{"compound": "Au₂Pd₇La₃", "space_group": "No. 123", "system": "spin-orbit: if heavy", "method": "the Boltzmann equation for a metal (on r²SCAN's electron-phonon coupling, with PBEsol's spin-orbit correction)", "phonon-limited electrical resistivity at room temperature [micro-ohm cm]": 5.63, "phonon-limited resistivity at room temperature along the most conductive direction (r2SCAN, with any spin-orbit correction) [micro-ohm cm]": 5.51, "maximum-to-minimum directional resistivity ratio from r2SCAN with any spin-orbit coupling correction": 1.07, "r2SCAN electron mean free path at room temperature, including any spin-orbit correction [nm]": 61.2, "τ_Drude (300 K, r2SCAN, SOC-corrected where applicable) [fs]": 60.9, "electrical resistivity of a square nanowire 8 nm wide at room temperature (r2SCAN, with any SOC correction) [micro-ohm cm]": 21.5}
{"compound": "Co₂KP₂", "space_group": "No. 139", "system": "spin-orbit: if heavy", "method": "phonons alone in r²SCAN, at 300 K", "phonon-limited electrical resistivity at room temperature [micro-ohm cm]": 17.72, "r2SCAN electron mean free path at room temperature, including any spin-orbit correction [nm]": 12.9}
{"compound": "Ni₅CoFe₂", "space_group": "No. 139", "method": "phonons alone in PBEsol, with the spins held in order, at 300 K", "phonon-limited electrical resistivity at room temperature [micro-ohm cm]": 2.05, "electron MFP for e-ph scattering ℓ_e-ph(300 K) [nm]": 68.0}
{"compound": "Co₂MnNb", "space_group": "No. 225", "method": "phonons alone in PBEsol, with the spins held in order, at 300 K", "phonon-limited electrical resistivity at room temperature [micro-ohm cm]": 15.73, "electron MFP for e-ph scattering ℓ_e-ph(300 K) [nm]": 13.6}
{"compound": "Y₅As₄Se", "space_group": "No. 87", "system": "spin-orbit: if heavy", "method": "phonons alone in r²SCAN, at 300 K", "phonon-limited electrical resistivity at room temperature [micro-ohm cm]": 18.04, "r2SCAN electron mean free path at room temperature, including any spin-orbit correction [nm]": 17.6}
{"compound": "AlNiSi", "space_group": "No. 216", "system": "spin-orbit: if heavy", "method": "phonons alone in r²SCAN, at 300 K", "phonon-limited electrical resistivity at room temperature [micro-ohm cm]": 6.75, "r2SCAN electron mean free path at room temperature, including any spin-orbit correction [nm]": 14.2}
{"compound": "vanadium hemicarbide", "space_group": "No. 62", "system": "spin-orbit: if heavy", "method": "phonons alone in r²SCAN, at 300 K", "phonon-limited electrical resistivity at room temperature [micro-ohm cm]": 40.64, "r2SCAN electron mean free path at room temperature, including any spin-orbit correction [nm]": 9.1}
{"compound": "Al₃CuRh", "space_group": "No. 156", "system": "spin-orbit: if heavy", "method": "phonons alone in r²SCAN, at 300 K", "phonon-limited electrical resistivity at room temperature [micro-ohm cm]": 15.08, "r2SCAN electron mean free path at room temperature, including any spin-orbit correction [nm]": 19.1}
{"compound": "Rh₂Si", "space_group": "No. 225", "system": "spin-orbit: if heavy", "method": "phonons alone in r²SCAN, at 300 K", "phonon-limited electrical resistivity at room temperature [micro-ohm cm]": 6.58, "r2SCAN electron mean free path at room temperature, including any spin-orbit correction [nm]": 10.2}
{"compound": "Hf2Al5Si", "space_group": "P-4m2", "system": "spin-orbit: if heavy", "method": "the Boltzmann equation for a metal (on r²SCAN's electron-phonon coupling, with PBEsol's spin-orbit correction)", "phonon-limited electrical resistivity at room temperature [micro-ohm cm]": 13.07, "phonon-limited resistivity at room temperature along the most conductive direction (r2SCAN, with any spin-orbit correction) [micro-ohm cm]": 11.17, "maximum-to-minimum directional resistivity ratio from r2SCAN with any spin-orbit coupling correction": 1.78, "r2SCAN electron mean free path at room temperature, including any spin-orbit correction [nm]": 21.9, "τ_Drude (300 K, r2SCAN, SOC-corrected where applicable) [fs]": 28.9, "electrical resistivity of a square nanowire 8 nm wide at room temperature (r2SCAN, with any SOC correction) [micro-ohm cm]": 45.8}
{"compound": "L12 GaFe₃", "method": "phonons alone in PBEsol, with the spins held in order, at 300 K", "phonon-limited electrical resistivity at room temperature [micro-ohm cm]": 21.61, "electron MFP for e-ph scattering ℓ_e-ph(300 K) [nm]": 10.7}
{"compound": "BeHf₄B₇", "space_group": "No. 187", "system": "spin-orbit: if heavy", "method": "the Boltzmann equation for a metal (on r²SCAN's electron-phonon coupling, with PBEsol's spin-orbit correction)", "phonon-limited electrical resistivity at room temperature [micro-ohm cm]": 6.88, "phonon-limited resistivity at room temperature along the most conductive direction (r2SCAN, with any spin-orbit correction) [micro-ohm cm]": 6.64, "maximum-to-minimum directional resistivity ratio from r2SCAN with any spin-orbit coupling correction": 1.12, "r2SCAN electron mean free path at room temperature, including any spin-orbit correction [nm]": 24.3, "τ_Drude (300 K, r2SCAN, SOC-corrected where applicable) [fs]": 27.5, "electrical resistivity of a square nanowire 8 nm wide at room temperature (r2SCAN, with any SOC correction) [micro-ohm cm]": 24.4}
{"compound": "PdNi₂Fe", "space_group": "No. 123", "method": "phonons alone in PBEsol, with the spins held in order, at 300 K", "phonon-limited electrical resistivity at room temperature [micro-ohm cm]": 2.57, "electron MFP for e-ph scattering ℓ_e-ph(300 K) [nm]": 57.8}
{"compound": "AlB2-type ScB2", "space_group": "P6/mmm", "system": "spin-orbit: if heavy", "method": "phonons alone in r²SCAN, at 300 K", "phonon-limited electrical resistivity at room temperature [micro-ohm cm]": 8.65, "r2SCAN electron mean free path at room temperature, including any spin-orbit correction [nm]": 13.5, "measured": "resistivity 55 μΩ cm"}
{"compound": "Ti₄MgB₄N₃", "space_group": "No. 164", "system": "spin-orbit: if heavy", "method": "phonons alone in r²SCAN, at 300 K", "phonon-limited electrical resistivity at room temperature [micro-ohm cm]": 59.98, "r2SCAN electron mean free path at room temperature, including any spin-orbit correction [nm]": 3.2}
{"compound": "Zr2CCl2", "space_group": "P-3m1", "system": "spin-orbit: if heavy", "method": "phonons alone in r²SCAN, at 300 K", "phonon-limited electrical resistivity at room temperature [micro-ohm cm]": 62.63, "r2SCAN electron mean free path at room temperature, including any spin-orbit correction [nm]": 8.9}